First-principles data

- VNb3Ta2C3 [P3m1], neutral antisite Nb on the Ta sublattice (Nb_Ta) (site 2 of 2), 36-atom host supercell, chemical potentials taken from the elemental phases: DFT-HSE06 (remark: doubtful: it includes the strain energy of another functional's geometry) energy of formation 0.18 eV
- Ti6CoS2 [P31m], neutral Ti vacancy (11-fold site), 27-atom cell, from the pure elements: DFT (LDA) (remark: doubtful: it includes the strain energy of another functional's geometry) energy of formation 2.28 eV
- In3YN4 [Pm-3m], neutral Y monovacancy (V_Y), 32-atom host supercell, chemical potentials taken from the elemental phases: DFT (LDA) (remark: doubtful: it includes the strain energy of another functional's geometry) energy of formation 10.15 eV
- Ru5Mo2W [Fmm2], neutral antisite W on the Ru sublattice (W_Ru) (site 1 of 3), 32-atom host supercell, chemical potentials taken from the elemental phases: DFT-r2SCAN energy of formation 1.02 eV
- Pt3HfSe6Te2 [P3m1], neutral antisite Pt on the Te sublattice (Pt_Te) (site 1 of 2), 36-atom host supercell, chemical potentials taken from the elemental phases: DFT-r2SCAN (remark: doubtful: it includes the strain energy of another functional's geometry) energy of formation 1.35 eV
- CrRu5 [Cm], neutral Cr-on-Ru antisite (site 1 of 5), 36-atom cell, Cr-rich: DFT-r2SCAN energy of formation 0.59 eV
- GaRh5S8 [F222], neutral H interstitial (H_i), 28-atom host supercell, chemical potentials taken from the elemental phases: DFT-r2SCAN energy of formation -0.28 eV
- ScPt2Ga7 [I4/mmm], neutral Ga vacancy (4-fold site), 30-atom cell, from the pure elements: DFT-r2SCAN energy of formation 1.15 eV
- TaTiC2 [P4/mmm], neutral C monovacancy (V_C) (next to 2 Ta and 4 Ti), 32-atom host supercell, chemical potentials taken from the elemental phases: DFT-r2SCAN energy of formation 1.05 eV
- ordered Ba0.5Ca0.5Pd5 [Pmmm], neutral interstitial Ba (Ba_i), 24-atom host supercell, chemical potentials taken from the elemental phases: DFT-PBEsol (remark: doubtful: two programs disagree under PBEsol) energy of formation 1.66 eV
- Zn3Ag9Sr [C2/m], neutral Zn monovacancy (V_Zn) (10-fold site), 26-atom host supercell, chemical potentials taken from the elemental phases: SevenNet-0 (machine-learned potential) energy of formation 0.79 eV
- Bi2MnSr [C2], neutral Mn monovacancy (V_Mn) (site 2 of 2), 32-atom host supercell, chemical potentials taken from the elemental phases: MACE-MPA-0 (machine-learned potential) energy of formation -0.77 eV
- Rh6Sc2B [Fm-3m], neutral Sc monovacancy (V_Sc), 36-atom host supercell, chemical potentials taken from the elemental phases: DFT-r2SCAN energy of formation 5.74 eV
- BiPdMg2 [P4/mmm], neutral Pd monovacancy (V_Pd), 32-atom host supercell, chemical potentials taken from the elemental phases: optB88-vdW (remark: doubtful: it includes the strain energy of another functional's geometry) energy of formation 1.40 eV
- Ga6SbAs5 [P31m], neutral interstitial Ga (Ga_i), 36-atom host supercell, chemical potentials taken from the elemental phases: DFT-PBEsol (remark: doubtful) energy of formation 1.64 eV
- TiBaN2 [P4/nmm], neutral Ti monovacancy (V_Ti), 32-atom host supercell, chemical potentials taken from the elemental phases: r2SCAN+D3(BJ) energy of formation 10.73 eV